Calculations on the reaction C6H6* + O* → cyclo[CCHCHCHCHCH]* + OH* on Mo(111) with r2SCAN+rVV10//rev-vdW-DF2 (remark: not checked against measurements) yield a reaction energy (each species adsorbed separately) of 0.63 eV. With r2SCAN+rVV10//rev-vdW-DF2, we obtain for SiHF2* → SiF2* + H* on Rh(211) (remark: not checked against measurements; the slab's lower magnetic state isn't used) a reaction energy (each species adsorbed separately) of -1.35 eV. With rev-vdW-DF2, we obtain for the reaction AlH2Cl* → AlH2* + Cl* on Al/Co-terminated CoAl(110) (remark: this method puts whole depositions too far uphill) a reaction energy (each species adsorbed separately) of 0.50 eV. Calculations on CH3C(C)C(CH3)CHO* → CH3C(C)C(CH3)CO* + H* on Ru(10-15) with RPBE//rev-vdW-DF2 (remark: not checked against measurements) yield a reaction energy (each species adsorbed separately) of -0.32 eV. Calculations on the reaction O-H* + MoOCl4 → O-MoCl4(OH)* on (101)-oriented α-cristobalite SiO2 with single ≡Si–OH groups at a surface concentration of 4.9 nm⁻² (1.63 nm² cell) with optB88-vdW//r2SCAN+rVV10 (remark: not checked against measurements) yield a reaction energy (from the separated reactants to the adsorbed products) of -0.50 eV. With rev-vdW-DF2//r2SCAN+rVV10, we obtain for the etch step (*Si)SiCl3 + Cl(g) → *Si• + SiCl4(g) (Cl• breaking the last Si-Si back bond; once the site has reacted with 2 HCl) on Si(111), with one H on each top Si atom (1.15 nm² cell) (remark: not checked against measurements; its electronic state is in doubt; without the halogen atom's spin-orbit coupling) a reaction energy (from the separated reactants to the separated products) of -2.62 eV. Calculations on the reaction AlH(N(CH3)3)* → Al(N(CH3)3)* + H* on Al-terminated RuAl(100) with rev-vdW-DF2 (remark: this method puts whole depositions too far uphill) yield a reaction energy (each species adsorbed separately) of 0.48 eV. Calculations on the reaction CH2NH* → CH2N* + H* on Co(0001) with rev-vdW-DF2 (remark: not checked against measurements) yield a reaction energy (each species adsorbed separately) of -0.46 eV. With optB88-vdW//rev-vdW-DF2, we obtain for the surface reaction AlH(CH3)2Cl(ads) + TaCl4(ads) → Al(CH3)2Cl(ads) + TaHCl4(ads) on Al-terminated Al3Ta(110) (remark: this method puts whole depositions too far uphill; the program warned about an electronic state) a reaction energy (each species adsorbed separately) of 0.29 eV. Calculations on the splitting of surface-bound HI into adsorbed hydrogen and iodine atoms on Al/Ir-terminated IrAl(110) with r2SCAN+rVV10//rev-vdW-DF2 (remark: not checked against measurements) yield a reaction energy (each species adsorbed separately) of -1.97 eV. Calculations on the dissociation of adsorbed SiH3 into adsorbed SiH2 and H on the Si/Ti-terminated Ti5Si3(0001) surface with rev-vdW-DF2 (remark: not checked against measurements; the program warned about an electronic state) yield a reaction energy (each species adsorbed separately) of -0.65 eV. Calculations on the reaction Mo((CH3)3CN)2(N(CH3)2)2* → Mo(CH3C(CH2)(CH3)N)((CH3)3CN)(N(CH3)2)2* + H* on Mo/N-terminated β-Mo2N(001) with optB88-vdW//rev-vdW-DF2 (remark: this method puts whole depositions too far uphill) yield a reaction energy (each species adsorbed separately) of -0.13 eV. With RPBE//rev-vdW-DF2, we obtain for SiH4* → SiH3* + H* on Cu(111) (remark: not checked against measurements) a reaction energy (each species adsorbed separately) of -0.47 eV.